F$_6$K$_2$PuTl (#14)
functional: r2SCAN+U
valence band edge splitting ΔE$_v$ between spin channels: 2.91 eV
opposite-spin conduction band edge above the CBM: 0.14 eV

Bi2TaO5F (Pca21)
functional: r2SCAN shifted to the HSE06 gap
direct absorption onset at α = 1 μm⁻¹: 4.59 eV
calculated energy difference ΔE (absorption onset minus band gap): 0.64 eV
direct absorption onset at α = 10 μm⁻¹: 4.96 eV
absorption coefficient at 589 nm from direct transitions: 0.00 per μm
theoretical maximum power conversion efficiency of a 0.5 μm thick solar cell from direct absorption: 0.0 %

CeO$_8$Ta$_2$V (#12)
functional: r2SCAN+U
calculated energy band gap: 0.08 eV

AgAu$_2$Hf (#59)
functional: DFT (r2SCAN)
closest Ag–Au contact distance: 2.85 Å
closest Hf–Au contact distance: 2.87 Å

C$_3$Cl$_4$S$_2$ (#14)
functional: r2SCAN+rVV10
2p orbital population per C atom (occupied states): 2.8
3p orbital population per S atom (occupied states): 3.7
VBM-referenced center of mass of the occupied S 3p partial DOS: -4.35 eV
3p orbital population per Cl atom (occupied states): 5.1
VBM-referenced center of mass of the occupied Cl 3p partial DOS: -2.75 eV

C$_{10}$H$_{22}$I$_2$N$_{10}$NiS$_2$ (#2)
functional: r2SCAN+rVV10 shifted to the HSE06 gap
direct absorption onset at α = 1 μm⁻¹: 5.07 eV
calculated energy difference ΔE (absorption onset minus band gap): 0.12 eV
direct absorption onset at α = 10 μm⁻¹: 5.75 eV
absorption coefficient at 589 nm from direct transitions: 0.00 per μm
theoretical maximum power conversion efficiency of a 0.5 μm thick solar cell from direct absorption: 0.0 %

CaIn$_5$Ir (#123)
functional: DFT (r2SCAN)
bulk modulus B$_0$: 68 GPa

δ-potassium hexafluoroaluminate
functional: DFT (r2SCAN)
electric field gradient V$_{zz}$ at Al: 0.00 ×10²¹ V/m²
electric field gradient V$_{zz}$ at F: 4.78 ×10²¹ V/m²
electric field gradient asymmetry η at the fluorine nucleus: 0.00